First-principles data

clean (0001) face of beta-Si3N4, etch step *NH2 + *NH → *N + NH3(g) (NH3 forming from NH2 and a neighbouring NH; once the site has reacted with 3 HBr), 1.50 nm² slab model
functional: HSE06-D3(BJ)//r2SCAN+rVV10
remark: not checked against measurements; the initial surface may have a lower form; the surface is metastable, as it has a lower form
reaction energy (to the separated products): 1.77 eV
reaction energy (to the adsorbed products, before desorption): -0.42 eV

gaseous Ga(SH)3, name: tris(sulfanyl)gallium
functional: G0W0@ωB97X-D3(BJ)//ωB97X-D3(BJ)
remark: not checked against measurements
binding energy of occupied level 2 (counted from the highest, with levels of like energy grouped): 11.0 eV
binding energy of occupied level 3 (counted from the highest, with levels of like energy grouped): 11.2 eV
binding energy of occupied level 4 (counted from the highest, with levels of like energy grouped): 13.1 eV
binding energy of occupied level 5 (counted from the highest, with levels of like energy grouped): 14.5 eV
binding energy of occupied level 6 (counted from the highest, with levels of like energy grouped): 15.4 eV
binding energy of occupied level 7 (counted from the highest, with levels of like energy grouped): 22.4 eV

free-standing (210) slab of antipolar orthorhombic (Pbca) ZrO2 with 12 cation layers, orientation given in the axes of a 10.1 × 5.3 × 5.1 Å cell, both faces clean
functional: PBEsol on r2SCAN+rVV10 geometries
remark: not checked against measurements
surface energy (mean of both faces): 1.50 J/m²
energy relative to the bulk monoclinic (P21/c) phase: 330.9 meV per cation
energy of the crystal that it was cut from relative to the bulk monoclinic (P21/c) phase: 41.0 meV per cation
magnitude of the difference between its faces' vacuum levels: 0.00 eV

(10-10) surface of AlN with one NH2 group bound to each outermost aluminum atom and one hydrogen atom to each outermost nitrogen atom, N atom (in C9H17N2Zr; bonded to 2 C and Zr; accepting an H bond from N; one of 2 alike) of the adsorbed product of the step N-H* + ZrCp(NMe2)3 → N-Zr(C5H5)(NMe2)2* + HNMe2, adsorbate coverage of 1.08 per nm²
functional: HSE06 ΔSCF on r2SCAN+rVV10 geometries
remark: not checked against measurements; the product may have lower forms
core-level N 1s binding-energy shift (relative to N bonded to 2 C and Zr in gaseous ZrCp(NMe2)3, a mean over 3 such atoms): -1.51 eV